First-principles data

Task: estimate the r2SCAN+rVV10 result for the band of the wag of NH2 bonded to Ge (mixed with the Ge-N stretch of NH2 bonded to Ge; one mode per cell) at the reacting site after the step NH3(g) → NH2* + H* (at the two atoms of one dimer (bare Ge and bare Ge)) on (2×1) Si(001) with H termination everywhere else (lateral cell size 2.4 nm²) (remark: not checked against measurements; the product may have lower forms).
Answer: IR band intensity per simulation cell (electric field along the surface normal) 62 km/mol

Task: estimate the r2SCAN result for an O atom (bonded to 4 Zn; 3.25 Å from the defect) at an O vacancy (charge 0; the missing O was bonded to 1 Ga and 3 Zn; nearest metals Ga at 1.5 Å, Zn at 1.6 Å, Zn at 2.7 Å, Zn at 2.8 Å and Zn at 3.1 Å) in amorphous Ga-Zn oxide (Ga:Zn = 1:5) (remark: not checked against measurements; a learned potential made the glass; with the core hole its sign may differ).
Answer: initial-state O 1s core-level binding energy shift relative to the O average in the defect-free film -0.59 eV and initial-state O 1s core-level shift (CLS) from the same atom's binding energy in the pristine structure -0.06 eV

Q: What does r2SCAN give for an added Ta atom in TiSi2 (Fddd) (having taken the site of one Ti, which it pushed off)?
A: The Ta Bader charge is 0.90 e, the Ta magnetic moment is 0 Bohr magnetons, the defect relaxation volume is 23.8 Å^3, the nearest Ta–Si separation is 2.57 Å and the nearest Ta–Ti separation is 3.18 Å.

Task: estimate the HSE06 on r2SCAN geometries result for an H on metal at interstitial H (charge -1) in amorphous In-Ga-Zn oxide (In:Ga:Zn = 1:3:2) (remark: such values missed their lab check, which had only other elements; a learned potential made the glass; some sites aren't minima in HSE06; some sites include a lasting rearrangement of the glass; most sites probably have a lower form).
Answer: unsigned quadrupolar coupling C_Q of the ²H nucleus, average of 31 sites 0.060 MHz, smallest absolute ²H quadrupole coupling constant C_Q among 31 sites 0.025 MHz, maximum magnitude of the ²H quadrupolar coupling constant C_Q over 31 sites 0.104 MHz, 1σ spread in the magnitude of C_Q(²H) across 31 sites 0.019 MHz, mean absolute value of C_Q(H-2) over the 5 sites bonded to 1 Ga 0.075 MHz and ⟨abs(C_Q)⟩ of ²H over 6 sites bonded to 1 Ga and 1 Zn 0.069 MHz

Q: What does HSE06 give for potassium in an interstitial position (K_{i}) in quartz (silica) (P3221) (charge 0, spin 1/2, about C1 symmetry, nucleus: O with 2 Si at 1.60 to 1.62 Å, 3.32 Å from the atom with the most spin) (remark: this charge is never the stable one)?
A: The isotropic hyperfine parameter a for ¹⁷O is -7.46 MHz, the anisotropic ¹⁷O hyperfine coupling constant b (A∥ = a + 2b) is -0.78 MHz, the ¹⁷O quadrupolar coupling constant C_Q is -5.43 MHz, the EFG asymmetry parameter η is 0.16, the atomic spin population (Voronoi partitioning) is 0.013 electrons and the l = 0 projected spin population in the atom's PAW sphere is 0.001 electrons.

Q: What does r2SCAN give for an In atom (bonded to 6 O; 2.67 Å from the defect) at interstitial H (charge +1; as a hydroxyl; nearest metals Zn at 2.4 Å, Ga at 2.5 Å, In at 2.7 Å, Zn at 2.8 Å and Zn at 2.9 Å) in amorphous In-Ga-Zn-O (In:Ga:Zn = 1:2:1) (remark: such values missed their lab check, which had only other elements; a learned potential made the glass)?
A: The ¹¹⁵In C_Q is -171 MHz and the EFG asymmetry parameter η is 0.30.

Task: estimate the HSE06 result for the silicon–oxygen complex (Si_{Zr}–O_{i}) in monoclinic zirconia (charge +1, spin 1/2, about C1 symmetry, nucleus: Zr with 7 O at 2.06 to 2.25 Å, 3.01 Å from the atom with the most spin).
Answer: atomic spin population (Voronoi partitioning) 0.002 electrons, l = 0 projected spin population in the atom's PAW sphere 0.001 electrons, spin-up minus spin-down p occupation in the atom's PAW sphere 0.001 electrons and atomic d spin population ρ_d (PAW sphere) -0.001 electrons

Task: estimate the PBE0-D3(BJ) on r2SCAN+rVV10 geometries result for the reaction Nb-O + HBr → Nb-Br + H-O of one molecule with one Nb-O bond in non-crystalline Nb2O5 (for cleavage of one 2.09 Å bond selected for a low transition-state energy, where the attacked Nb has 5 O neighbors and the departing O has 2 Nb neighbors, with an Nb–O–Nb angle of 127°) (remark: a learned potential made the glass; the molecule falls apart with no barrier; the attacked bond doesn't fully break).
Answer: calculated zone-center band gap of the reacted supercell 4.26 eV

Task: estimate the LDA result for ZrO2:Be (Pca2₁, 3.12% cation-site substitution, 1.56% of O sites vacant for charge balance) (film orientation (001), 0% biaxial strain, single quasi-random Zr31BeO63 supercell, lowest unconstrained path located for switching 32 formula units) (remark: not checked against measurements).
Answer: activation barrier for ferroelectric switching 15.2 meV per formula unit

Task: estimate the r2SCAN result for an As vacancy near the HfO2/Ga-terminated GaAs(001) interface (interface 1, upper (001) surface of GaAs, cation-terminated, adjoining HfO2: site 7.6 Å within GaAs, bonded to 4 Ga) (remark: one site in one model; the defect moves or rebonds away from this site; the same calculation in HSE06 missed its lab check).
Answer: E(-1/-3) − E_V, with E_V of GaAs 0.84 eV

Task: estimate the LAK on r2SCAN geometries result for an O atom (neighbours Zn at 1.91 Å (which has 3 O), Zn at 1.94 Å (4 O), Zn at 2.01 Å (4 O), Zn at 2.14 Å (4 O); 3.49 Å from the defect) at an O vacancy holding one H (charge 0; as H on metal; the missing O was bonded to 2 In and 2 Zn; nearest metals In at 2.0 Å, Zn at 2.1 Å, In at 2.2 Å, Zn at 2.2 Å and Zn at 3.5 Å) in amorphous In-Ga-Zn oxide (In:Ga:Zn = 1:1:2) (remark: a learned potential made the glass; this form is never the stable one in HSE06).
Answer: site-projected s spin magnetisation (PAW sphere) 0.003 electrons and on-site p spin magnetisation within the PAW radius 0.038 electrons

Task: estimate the r2SCAN result for a Ga atom (bonded to 5 O; 3.64 Å from the defect) at an O vacancy with one H 2.3 Å away (charge -1; as H on metal; the missing O was bonded to 3 Ga; the metals nearest to the vacant site are Ga at 1.0 Å, Ga at 1.7 Å, Ga at 3.0 Å, Ga at 3.5 Å and Ga at 3.6 Å) in amorphous Ga2O3 (a-Ga2O3) (remark: such values missed their lab check; a learned potential made the glass; metals trap two of the electrons; includes a lasting rearrangement of the glass).
Answer: C_Q(⁷¹Ga) -8.8 MHz and EFG asymmetry parameter η 0.83

Q: What does transition-state theory on HSE06-D3(BJ)//r2SCAN+rVV10 give for the reaction SnH4(g) → SnH3* + H* (dissociative adsorption) at neighbouring atoms of two dimers in one row (bare Ge and bare Ge) on clean Si(001)-2x1 (2.36 nm² slab cell) (remark: r2SCAN+rVV10 missed its lab check on barriers; a barrierless path may exist; a state with two lone dangling bonds may have a lower, spin-polarized form)?
A: The log10[k(400 °C)/s⁻¹], starting from the adsorbed state is 8.9, the log10[k(600 °C)/s⁻¹], starting from the adsorbed state is 9.5, the log10[k(800 °C)/s⁻¹], starting from the adsorbed state is 10.0 and the log10[k(1000 °C)/s⁻¹], starting from the adsorbed state is 10.3.

Q: What does RPBE//rev-vdW-DF2 give for the reaction Ru(Me-amd)2(CO)2* → Ru(CH3NC(CH3)NCH2)(Me-amd)(CO)2* + H* on Ru(10-15) precovered with 1.8 Me-amd per nm² (1.69 nm² cell, Me-amd: N,N'-dimethylacetamidinate) (remark: it binds differently on the clean surface)?
A: The coverage-induced shift of the transition-state energy from its clean-surface value, both relative to the gas phase is 2.72 eV.

Task: estimate the PBE0-D3(BJ) on r2SCAN+rVV10 geometries result for one H2 molecule in non-crystalline ZrSiO4 (at one cell's bottleneck, in a ring of 3 Zr, 3 Si and 6 O atoms, centred 1.27 Å from the nearest atom of the undisturbed glass, closest contact H to O 1.94 Å) (remark: not checked against measurements; a learned potential made the glass; bonds of the glass change).
Answer: permeation barrier (highest point on the lowest-barrier path through the glass, relative to the free gas) 1.06 eV and percolation barrier for diffusion through the glass, measured from the deepest site 1.21 eV

Q: What does r2SCAN+rVV10 give for a shorted capacitor of polar (Pca21) ZrO2 (001) between Mo(110) electrodes (8 cation planes thick, bcc Mo strained to fit the film, abrupt single-domain model, polarization counted from cubic fluorite, with 1/2 O removed for each outermost cation at its top interface, polarized away from the top interface, planes counted from the interface that the polarization points away from) (remark: not checked against measurements)?
A: The local cation–anion polar displacement normal to the interface at cation plane 2 is 0.28 Å, the local cation–anion polar displacement normal to the interface at cation plane 3 is 0.29 Å, the local cation–anion polar displacement normal to the interface at cation plane 4 is 0.29 Å, the local cation–anion polar displacement normal to the interface at cation plane 5 is 0.29 Å, the local cation–anion polar displacement normal to the interface at cation plane 6 is 0.30 Å and the local cation–anion polar displacement normal to the interface at cation plane 7 is 0.29 Å.

Q: What does r2SCAN give for TaAl3 (tantalum trialuminide) (I4/mmm) (D022 structure, shear on the (001) plane in the [110] direction, remaining stresses relaxed to zero)?
A: The strain energy at 1.4% shear strain is 1.1 meV atom⁻¹, the strain energy at 3.5% shear strain is 7.0 meV atom⁻¹, the strain energy at 7% shear strain is 27.7 meV atom⁻¹, the strain energy at 10.5% shear strain is 61.1 meV atom⁻¹, the strain energy at 14% shear strain is 106.1 meV atom⁻¹ and the strain energy at 17.5% shear strain is 160.1 meV atom⁻¹.

Q: What does HSE06 give for O vacancy near the amorphous La2O3/amorphous SiO2 interface (distance to interface 2 = 3.3 Å, in a-SiO2, Si coordination number 2) (remark: one site in one model; a metastable level; this method missed its lab check; includes rebonding)?
A: The total mass-weighted displacement, +1/0 is 14.8 amu^½ Å.

Task: estimate the HSE06-D3(BJ)//r2SCAN+rVV10 result for the ligand transfer F* + Si(CH3)3(NMe2) → NMe2* + SiF(CH3)3, which hands NMe2 to a top In atom (originally bonded to 3 O and 3 F) on fluorinated bixbyite In2O3(111), with 3.4 F per nm² (1.78 nm² cell) (remark: not checked against measurements; the reagent may bind far more strongly at the surface's O).
Answer: adsorption energy E_ads prior to reaction, with negative values for exothermic adsorption -1.01 eV

Task: estimate the rev-vdW-DF2 result for a bilayer of H-WSeTe (Se-W-Te from the bottom) sliding from AbA BaB to AbA CbC stacking (bottom-up stacking notation, uppercase anions) (remark: not checked against measurements).
Answer: lattice constant a (taken from the isolated layer and kept fixed) 3.414 Å, change in the electrostatic potential step (top vacuum minus bottom vacuum) -49.4 mV and switchable 2D polarization (half the absolute change in out-of-plane dipole moment per unit area) 0.219 pC/m

Q: What does r2SCAN+rVV10 give for the reaction Si-N + H2S → Si-SH + H-N of one molecule with one Si-N bond in non-crystalline Si2N2O (minimum from a search over such bonds) (remark: barely checked against measurements; a learned potential made the glass; probably about 0.2 eV too low, to judge by coupled cluster on molecules; the attacked bond doesn't fully break)?
A: The transition-state energy relative to the gas-phase molecule and pristine glass is 1.17 eV.

Q: What does DD-PBE0 on HSE06 geometries give for molybdenum in an interstitial position (Mo_{i}) in 4H-silicon carbide (P63mc) (4H polytype, charge +3, spin 3/2, about C3v symmetry, nucleus: C with 4 Si at 1.84 to 1.90 Å, 3.97 Å from the atom with the most spin, mean of 3 alike) (remark: the ground state is unsure)?
A: The ¹³C isotropic hyperfine parameter a_iso is 4.65 MHz, the ¹³C anisotropic hyperfine parameter b (A∥ = a + 2b) is 0.92 MHz and the atomic spin population (Voronoi partitioning) is 0.022 electrons.

Q: What does ωB97M-V//ωB97X-D3(BJ) give for the gas-phase dissociative electron attachment e⁻ + Pt(CO)3(SMe2) → Pt(CO)2(SMe2)⁻ + CO (remark: not checked against measurements)?
A: The 0 K thermochemical threshold energy is 0.32 eV.

Q: What does r2SCAN give for interstitial Ru in rhombohedral LaAlO3 (R-3c) (remark: the spin is unsure; a lower state may be missing)?
A: The no. of unpaired electrons for defect charge +6 is 2, the no. of unpaired electrons for defect charge +5 is 1, the no. of unpaired electrons for defect charge +4 is 0.0, the no. of unpaired electrons for defect charge +3 is 3, the no. of unpaired electrons for defect charge +2 is 2 and the no. of unpaired electrons for defect charge +1 is 1.

Q: What does r2SCAN give for the chlorine–hydrogen complex (Cl_{S}–H_{i}) in 2H-molybdenum disulfide (P63/mmc) (2H phase, experimental lattice parameters, -1 charge state, Cs symmetry)?
A: The mean bond length d_H–Mo from the defect H to its 2 nearest Mo atoms (72-atom host supercell, 1×1×1 k-mesh) is 1.807 Å and the total spin magnetic moment is 1 Bohr magnetons.

Q: What does HSE06-D3(BJ)//r2SCAN+rVV10 give for the etch step (*Ge)2GeBr2 + Br(g) → (*Ge)GeBr3 + *Ge• (Br• breaking the Ge-Ge back bond; once the site has reacted with 1 Br2) on Ge(100)-(2×1) passivated with one Br per dimer atom (two per dimer) (lateral cell area of 1.28 nm²) (remark: this method missed its lab check on barriers; includes the strain of a crowded layer; its electronic state is in doubt; one ligand starts as a bridge to another atom; other bonds change too; semilocal DFT tends to lower or remove radicals' barriers; without the halogen atom's spin-orbit coupling)?
A: The transition-state energy vs. reactants at infinite separation is -0.04 eV.

Task: estimate the r2SCAN result for a C vacancy near the SiO2 interface on both polar faces of 4H-SiC (model 3) (site bound to 4 Si in 4H-SiC, 1.2 Å from interface 1, where its (0001) silicon face meets SiO2) (remark: one site in one model; not converged with the cell's size; the same calculation in HSE06 missed its lab check).
Answer: E(-1/-2) − E_V in terms of the 4H-SiC valence band edge 2.49 eV

Task: estimate the r2SCAN result for N on Te's site in ZnTe (F-43m) (in its lowest form at each charge) (remark: not checked against measurements).
Answer: isotropic elastic dipole in charge state -1 with the Fermi level at the VBM (positive for lattice expansion) -15.1 eV

Task: estimate the collision-limit rate theory on PW6B95-D3(BJ)//ωB97X-D3(BJ) result for the bimolecular gas-phase exchange HfH3Cl + BH3 → HfH4 + BH2Cl (remark: not checked against measurements; no saddle was found, and the real rate may be far lower; the pair may be trapped as a complex).
Answer: log10 rate constant (upper bound, cm3 molecule-1 s-1, 100 °C, high-P limit) -26.9, log10 rate constant (upper bound, cm3 molecule-1 s-1, 200 °C, high-P limit) -23.1, log10 rate constant (upper bound, cm3 molecule-1 s-1, 300 °C, high-P limit) -20.7 and log10 rate constant (upper bound, cm3 molecule-1 s-1, 400 °C, high-P limit) -19.0

Q: What does r2SCAN give for an O atom (bonded to 3 Ga and 1 Zn; 3.28 Å from the defect) at interstitial H (charge +1; as a hydroxyl; nearest metals Ga at 2.4 Å, Ga at 2.5 Å, Zn at 2.5 Å, Ga at 2.6 Å and Ga at 3.4 Å) in a-Ga-Zn-O (cation ratio Ga:Zn = 2:1) (remark: not checked against measurements; a learned potential made the glass; includes a lasting rearrangement of the glass; without the cell's charged background, about 0.2 eV higher per unit of positive charge; with the core hole its sign may differ)?
A: The initial-state O 1s core-level binding energy shift relative to the O average in the defect-free film is 0.12 eV and the initial-state O 1s core-level shift (CLS) from the same atom's binding energy in the pristine structure is 0.20 eV.

Q: What does r2SCAN+rVV10 give for a surface N atom (bonded to 2 Si, and to Si of the adsorbate; 0.2 Å below the adsorbate-free surface's top heavy atom; one of 2 alike) beside reacted trisilylamine (split into H6NSi3 (on N and Si) and 3 × H (on Si)) on bare (0001) face of beta-Si3N4 (coverage = 0.67/nm2) (remark: the surface is metastable, as it has a lower form; other products may be lower)?
A: The shortest N-Si bond distance is 1.68 Å, the largest bonded N–Si distance is 1.80 Å and the surface–adsorbate N–Si bond length is 1.78 Å.

Task: estimate the HSE06 result for erbium incorporated on the aluminum sublattice (ErAl) in ordered In0.25Al0.75As (P-43m) (alloy with ordered site occupancies).
Answer: nearest-neighbor Er-As distance (charge state 0) 2.73 Å and displacement of Er from the lattice site in charge state 0 0.03 Å